Computed values

formula & space group & method & work function [eV] \\
\hline
(001) monoclinic Pd7In5 surface & C2/m & DFT (r2SCAN) & 3.96 \\